Q: What does r2SCAN+U give for YVF5 [C2/c] (at 300 K)?
A: The cubic forces at classical thermal displacements percent of harmonic is 20, the four phonon percent of heat carrying phonons scattering is 22 and the tunnelling percent of conductivity is 16.

Q: What does DFT-r2SCAN give for CuPtF6 [P-1] (at 300 K)?
A: The cubic forces at classical thermal displacements percent of harmonic is 18, the four phonon percent of heat carrying phonons scattering is 9 and the tunnelling percent of conductivity is 13.

Q: What does DFT-r2SCAN give for BaY₂MgO₅ (barium yttrium magnesium oxide) [Immm, no. 71] (calculated at 300 K)?
A: The cubic forces at classical thermal displacements percent of harmonic is 12, the four phonon percent of heat carrying phonons scattering is 11 and the tunnelling percent of conductivity is 13.

Q: What does DFT-r2SCAN give for Ba₆HfO₈ (barium hafnium oxide) [Fm-3m, no. 225] (calculated at 300 K)?
A: The cubic forces at classical thermal displacements percent of harmonic is 18, the four phonon percent of heat carrying phonons scattering is 12 and the tunnelling percent of conductivity is 21.

Q: What does DFT-r2SCAN give for w-boron nitride [P6₃mc, no. 186] (calculated at 300 K)?
A: The cubic forces at classical thermal displacements percent of harmonic is 7, the four phonon percent of heat carrying phonons scattering is 1 and the tunnelling percent of conductivity is 0.00.

Task: estimate the r2SCAN+rVV10 result for NaGdCl₄ (sodium gadolinium chloride) [P-1, no. 2] (calculated at 300 K).
Answer: cubic forces at classical thermal displacements percent of harmonic 22, four phonon percent of heat carrying phonons scattering 15 and tunnelling percent of conductivity 27

Q: What does DFT-r2SCAN give for half-Heusler IrTiSb (calculated at 300 K)?
A: The cubic forces at classical thermal displacements percent of harmonic is 14, the four phonon percent of heat carrying phonons scattering is 4 and the tunnelling percent of conductivity is 0.00.

Task: estimate the DFT-r2SCAN result for CaLa2B10O19 [C2] (at 300 K).
Answer: cubic forces at classical thermal displacements percent of harmonic 11, four phonon percent of heat carrying phonons scattering 8 and tunnelling percent of conductivity 8

Q: What does DFT-r2SCAN give for tsumgallite (gallium oxide hydroxide) (calculated at 300 K)?
A: The cubic forces at classical thermal displacements percent of harmonic is 16, the four phonon percent of heat carrying phonons scattering is 4 and the tunnelling percent of conductivity is 3.

Task: estimate the DFT-r2SCAN result for defect-spinel aluminium sulphide (calculated at 600 K).
Answer: cubic forces at classical thermal displacements percent of harmonic 22, four phonon percent of heat carrying phonons scattering 7 and tunnelling percent of conductivity 23

Task: estimate the DFT-r2SCAN result for LaGaIrO₆ (lanthanum gallium iridium oxide) [P-31c, no. 163] (calculated at 600 K).
Answer: cubic forces at classical thermal displacements percent of harmonic 21, four phonon percent of heat carrying phonons scattering 10 and tunnelling percent of conductivity 23

Task: estimate the DFT-r2SCAN result for Ca₂PtRhO₆ (calcium platinum rhodium oxide) [C2/m, no. 12] (calculated at 300 K).
Answer: cubic forces at classical thermal displacements percent of harmonic 14, four phonon percent of heat carrying phonons scattering 3 and tunnelling percent of conductivity 1